* HfO2 in the tetragonal P42/nmc structure with Li replacing 6.25% of the cations, charge-balanced by vacancies on 4.69% of the O sites, 0 GPa, Hf30Li2O61 quasirandom supercell, single configuration: HSE (remark: not checked against measurements; the tetragonal cell is distorted, and is tetragonal only on average) min(apc, bpc, cpc) 5.089 Å, intermediate pseudocubic lattice constant 5.101 Å, long-axis lattice parameter of the pseudocubic cell 5.111 Å
* amorphous HfO2 with 6.7 OH per nm², then modified (added HCl: 0.8 per nm²), recoil ejection of H2O from the surface, COM kick to H2O along the outward normal, 1 O-Hf bond to slab, group's O at depth 0.73 Å from topmost atom, A_cell = 1.19 nm², T = 0 K: r²SCAN (remark: a learned potential made the glass) interatomic distance in the O–Hf bond to the surface before momentum transfer 2.19 Å, group-internal mean O–H bond length, pre-kick 1.01 Å, net Bader charge on the group before the kick 0.02 e, Bader charge on the kicked O atom before the kick -1.31 e, average QTAIM charge of the Hf atoms directly bonded to it before the impulse 2.63 e
* amorphous phase of AlN, one Ar atom, at one cell's bottleneck, in a ring of 6 Al and 6 N atoms, centred 1.68 Å from the nearest atom of the undisturbed glass, closest contact Ar to N 2.36 Å: PBE0-D3(BJ) on r2SCAN+rVV10 geometries (remark: not checked against measurements; a learned potential made the glass; bonds of the glass change; a lower path may be missing) permeation barrier (highest point on the lowest-barrier path through the glass, relative to the free gas) 7.16 eV, diffusion barrier (highest point on the lowest-barrier path through the glass, relative to the lowest-energy site) 4.03 eV
* indium gallium oxide (amorphous, 1 In per 1 Ga), Ga atom (bonded to 4 O; 3.96 Å from the defect) at interstitial H (charge +1; as a hydroxyl; nearest metals Ga at 2.4 Å, Ga at 2.7 Å, In at 2.8 Å, In at 2.8 Å and In at 2.8 Å): r²SCAN (remark: such values missed their lab check; a learned potential made the glass) ⁷¹Ga quadrupolar coupling constant C_Q -25.7 MHz, ηQ 0.85
* Te_S–V_S complex with the vacancy across the layer in free-standing monolayer 2H-MoS2: HSE (remark: not checked against measurements) binding energy for neutral defects (positive = bound) -0.18 eV
* oxygen vacancy with an added chlorine atom near the interface of monoclinic HfO2(001) deposited on amorphous SiO2, within monoclinic HfO2, 0.7 Å away from interface no. 1: HSE (remark: one site in one model; the defect moves or rebonds away from this site; not checked against measurements) detachment energy of chlorine as a free atom, with the charge state staying at +1 2.89 eV, binding energy (positive if bound) relative to a free Cl atom (Fermi level at the VBM of monoclinic HfO2) -1.02 eV, binding energy (positive if bound) relative to a free Cl atom (Fermi level at mid-gap of monoclinic HfO2) 1.82 eV
* indium zinc oxide (amorphous, 2 In per 1 Zn), H atom (of a hydroxyl; nearest O at 0.967 and 2.71 Å; its O has Zn at 2.02 Å (which has 4 O), Zn at 2.09 Å (4 O), In at 2.33 Å (6 O)) at interstitial H (charge +1; as a hydroxyl; nearest metals Zn at 2.4 Å, Zn at 2.5 Å, Zn at 2.5 Å, In at 2.8 Å and Zn at 2.9 Å): LAK on r2SCAN geometries (remark: such values missed their lab check, which had only other elements; a learned potential made the glass) quadrupolar coupling C_Q(²H) 0.304 MHz, ηQ 0.01
* reduced-density amorphous InGaZnO4 (ρ = 5.24 g cm⁻³), O atom (neighbours Ga at 1.85 Å (which has 4 O), Ga at 1.86 Å (4 O), In at 2.14 Å (5 O)), quenched structure 7, no defects, broadening of 1 eV, energy axis shifted so the ZnO peak matches experiment: r2SCAN with half a core hole (remark: such values missed their lab check; a learned potential made the glass) O K-edge absorption onset at a cross section of 0.25 Mb 532.19 eV, O K-edge absorption centroid position in the 528–548 eV window 539.03 eV, O K-edge XANES peak energy (peak 1 of 2) 536.5 eV, O K-edge photoabsorption peak location (no. 2 of 2) 538.8 eV
* clean θ-TaN(0001) (Ta-terminated), ordered monolayer of the thiol C12H26S (R-SH → RS* + ½ H2, R = dodecyl), 5.38 molecules/nm², 2 per cell: BEEF-vdW on rev-vdW-DF2 geometries (remark: not checked against measurements) work function of the bare surface 5.25 eV
* single W adatom on 1.5% biaxially tensile-strained Ag(111): r2SCAN+rVV10 (remark: this method missed its lab check on metal adatoms) atomic adsorption energy with respect to the isolated atom (negative means binding) -2.382 eV
* SiH4 adsorbed on Si-terminated TaSi2(10-12) precovered with 9.2 Cl per nm², 1.53 nm² cell: RPBE//rev-vdW-DF2 (remark: the same calculation in rev-vdW-DF2 missed its lab check on clean surfaces; the surface itself rearranges; an adsorbed state may be short-lived; the layer has a lower arrangement that the search missed; may include a further rebuilding of the surface; the layer is metastable) E_ads (negative if bound) 0.10 eV
* hydroxylated bixbyite In2O3(111) surface with a bridging OH density of 3.4 nm⁻², reaction O-InCl2* + H2O → O-InCl(OH)* + HCl (co-reactant's ligand exchange; following O-H* + InCl3 → O-InCl2* + HCl; the grafted In is bonded to one O and one OH of the surface), slab model with a 1.78 nm² lateral cell: transition-state theory on r2SCAN+rVV10 (remark: this method missed its lab check on barriers; a higher saddle may lie on the way; the products lie above the transition state; the saddle may be that of another motion) log10 of the reaction rate per free site in s⁻¹ from the gas at 1 Torr and 300 °C -1.5, log10 of the reaction rate per free site in s⁻¹ from the gas at 1 Torr and 400 °C -0.7, common logarithm of the rate constant in s⁻¹ for the adsorbed reactant to cross the barrier at 100 °C -8.4, common logarithm of the rate constant in s⁻¹ for the adsorbed reactant to cross the barrier at 200 °C -3.5, common logarithm of the rate constant in s⁻¹ for the adsorbed reactant to cross the barrier at 300 °C -0.3, common logarithm of the rate constant in s⁻¹ for the adsorbed reactant to cross the barrier at 400 °C 1.9
* F diffusion along the Σ5 (001) twist grain boundary in bcc Mo: GGA-PBEsol (remark: the same calculation in r2SCAN missed its lab check) energy difference between substitutional F and the most stable state of F there 0.49 eV, relative stability of the F interstitial (energy above the lowest-energy F state there) 0.00 eV
* CdS in F-43m, (111) surface, 20.4 Å slab, relaxed in the 1×1 cell, cut between atomic planes 2.54 Å apart, with Cd outermost on one side and S on the other, on the side cut with S outermost, for the Cd atom 0.75 Å below the outermost atom: r²SCAN (remark: may depend on the slab's thickness) outward relaxation relative to the bulk-terminated position 0.06 Å, in-plane shift Δr∥ from the bulk lattice site 0.01 Å, q_Bader 0.92 e, shortest Cd-S interatomic distance 2.514 Å
* IrSi in Pnma, No. 62, Ca on the Ir site, chemical potentials bounded by the elemental phases or spontaneous vacancy formation, competing compounds not considered: r²SCAN (remark: not checked against measurements) Ca impurity formation energy in the Ir-rich limit, referenced to bulk Ca 1.93 eV, Ca impurity formation energy in the Si-rich limit, referenced to bulk Ca 0.46 eV
* diffusion of the interstitial B along the (211) twin boundary in C11b MoSi2: RPBE (remark: not checked against measurements; some host atoms leave their sites in the lowest form) migration activation energy Ea,m parallel to [1-20] 1.01 eV, migration activation energy Ea,m parallel to [21-5] 1.01 eV, minimum migration barrier over directions, relative to the bulk value -0.79 eV, migration barrier in the easiest direction minus the bulk's, plus the segregation energy -1.94 eV
* Na atom inserted into amorphous GeS2, in charge state +1, mean value across supercells: r2SCAN+rVV10 on r2SCAN geometries (remark: not checked against measurements; a learned potential made the glass; the guest binds to a flaw of the glass in some cells) ΔE‡ for 10 Å migration from the lowest-energy site 0.39 eV
* indium gallium oxide (amorphous, 3 In per 1 Ga), O atom (bonded to 2 In and 1 Ga; 1.89 Å from the defect) at interstitial H (charge +1; as a hydroxyl; nearest metals Ga at 2.5 Å, In at 2.5 Å, Ga at 2.7 Å, In at 2.7 Å and Ga at 3.0 Å): r²SCAN (remark: not checked against measurements; a learned potential made the glass; includes a lasting rearrangement of the glass; without the cell's charged background, about 0.2 eV higher per unit of positive charge; with the core hole its sign may differ) initial-state ΔBE(O 1s) vs. the O mean in the defect-free film 0.48 eV, change in the atom's initial-state O 1s binding energy on introducing the defect 0.48 eV
* bare WC(0001), ending in W, ordered monolayer of the carboxylic acid C7H6O2 (R-COOH → RCOO* + ½ H2, R = phenyl), 3.9 molecules/nm², 2 per cell: optB88-vdW on rev-vdW-DF2 geometries (remark: not checked against measurements; a carboxylate has bent over, and binds through its carbon too; a ring has leant over, and binds through its carbons) average reaction energy per adsorbate (uncoated surface and gas as reference, negative = favourable) -2.87 eV
* gas-phase oxygen transfer Ir(C2H4)(acac) + N2O → IrO(C2H4)(acac) + N2, acac: acetylacetonate: r2SCAN-D4//ωB97X-D3(BJ) (remark: the same calculation in ωB97M-V missed its lab check on transition metals' reaction enthalpies; strong spin-orbit coupling is left out) enthalpy change of the reaction at 298 K -270.2 kJ/mol
* Sn-O bond scission in SnF3-OSi(OH)3 (Sn silicate cluster model) by aqueous HF in the presence of H3O⁺, 3 additional explicit water molecules, 1 M preassociated etchant, incoming ligand binds to the metal first: ωB97M-V/C-PCM//B3LYP-D4 (remark: this method missed its lab check; the metal has fewer neighbors than in many solids, so may react far more easily than its film; the metal may hold too few waters; ωB97M-V's barriers on metals are below measured ones; forms with a further bridge, which can be much lower, were left out) activation free energy at 25 °C (largest rise from the reactants or any earlier minimum) 30.0 kJ/mol, log10 of the Eyring rate constant per bond (s⁻¹) at 25 °C and 1 M preassociated etchant 7.5
* amorphous InGaZnO_x (In/Ga/Zn molar ratio 3/2/1), O atom (bonded to 3 In and 1 Ga; 2.55 Å from the defect) at interstitial H (charge +1; as a hydroxyl; nearest metals Ga at 2.4 Å, Zn at 2.4 Å, Zn at 2.6 Å, In at 2.6 Å and In at 2.7 Å): r²SCAN (remark: not checked against measurements; a learned potential made the glass; without the cell's charged background, about 0.2 eV higher per unit of positive charge; with the core hole its sign may differ) initial-state ΔBE(O 1s) vs. the O mean in the defect-free film 0.33 eV, change in the atom's initial-state O 1s binding energy on introducing the defect 0.18 eV
* homogeneous gas-phase protolytic reaction between TiClI3 and HCl producing TiCl2I2 and HI: ωB97X-D3(BJ) Ti–I interatomic distance for the bond that reacts in the first reactant 2.49 Å, BO_Mayer(Ti–I) of the reacting bond in reactant 1 1.32, Hirshfeld charge q_Ti in reactant 1 0.23 e, d(H–Cl) of the reacting bond in the second reactant 1.28 Å, H–Cl Mayer bond order in the second reactant (reacting bond) 0.99
* Ti in P6_3/mmc, No. 194, freestanding NW (wire axis ∥ [10-10], D = 1.02 nm), 24 atoms/cell: PBEsol on rescaled r2SCAN geometries largest local magnetic moment on any atom 0.67 μ_B, minimum local magnetic moment (negative if antiparallel to the largest) -0.67 μ_B, summed site magnetic moments Σm_i per 24-atom cell 0.00 μ_B